Calculated properties

formula; system; method; remark; result
a Si dangling bond (backed by three Si) near the interface of HfO2/SiO2 on Si(001); 0.6 Å into the Si from interface 4, the lower (001) face of Si against SiO2, total charge 0, reaction: Si• + HF → Si-F + H; HSE06; "one path at one site in one model; the released atom ends up bonded, not free; the reactants have a lower arrangement; not checked against measurements"; energy of the initial state with respect to the neutral dangling bond plus free HF -0.04 eV
SiO2 on Si0.75Ge0.25(001) strained to Si; Si dangling bond (backed by two Si and one Ge, a centre of the Pb family) near the interface, 0.9 Å into the Si0.75Ge0.25 from interface 1, total charge 0, reaction: Si• + HF → Si-F + H; LC-ωPBE; "one path at one site in one model; the released atom ends up bonded, not free; not checked against measurements"; "energy of the initial state with respect to the neutral dangling bond plus free HF -0.19 eV; transition-state energy relative to the isolated neutral dangling bond and gas-phase HF 1.56 eV; reaction energy from isolated reactants to isolated products 0.16 eV"
Si dangling bond back-bonded to three O atoms near the Si(001)/SiO₂ interface, model 3; 3.6 Å into the amorphous SiO2 from interface 2, total charge 0, reaction: Si• + HF → Si-F + H; HISS; "one path at one site in one model; the released atom ends up bonded, not free; not checked against measurements"; "energy of the initial state with respect to the neutral dangling bond plus free HF -0.37 eV; reaction energy from isolated reactants to isolated products -1.14 eV"
gallium dangling bond back-bonded to three nitrogen atoms near the interface of Al₂O₃ with the (0001) surface of Al₀.₂₅Ga₀.₇₅N; 0.9 Å into the Al0.25Ga0.75N from interface 1, the Ga face, (0001), of Al0.25Ga0.75N against Al2O3, total charge 0, reaction: Ga• + HF → Ga-F + H; RPBE; "one path at one site in one model; the released atom ends up bonded, not free; the reactants have a lower arrangement; not checked against measurements"; energy of the initial state with respect to the neutral dangling bond plus free HF 0.93 eV